DFT results

formula & case & functional & remark & arithmetic mean of the Voigt and Reuss bulk moduli [GPa] & G$_{H}$ [GPa] \\
\hline
polar o-HfO$_{2}$ co-doped on the cation sublattice with Sc (3.12%) and P (3.12%) & cell and ions relaxed to zero stress, single Hf$_{30}$ScPO$_{64}$ SQS cell & HSE06 & not checked against measurements & 197 & 103 \\
polar orthorhombic (Pca21) Hf$_{0.25}$Zr$_{0.75}$O$_{2}$ with Mg on 6.25% of the cation sites and compensating vacancies on 3.12% of the O sites & cell and ions relaxed to zero stress, single Zr$_{23}$Hf$_{7}$Mg$_{2}$O$_{62}$ SQS cell & PBEsol & not checked against measurements & 200 & 91 \\
Mg-W co-doped m-HfO$_{2}$ (P21/c), 3.12 cat% Mg and 3.12 cat% W & cell and ions relaxed to zero stress, single Hf$_{30}$MgWO$_{64}$ SQS cell & r2SCAN+rVV10 & not checked against measurements & 185 & 101 \\
polar o-Hf$_{0.5}$Zr$_{0.5}$O$_{2}$ co-doped on the cation sublattice with Mg (6.25%) and Ta (12.5%) & cell and ions relaxed to zero stress, single Hf$_{13}$Zr$_{13}$Ta$_{4}$Mg$_{2}$O$_{64}$ SQS cell & HSE06 & not checked against measurements & 190 & 105 \\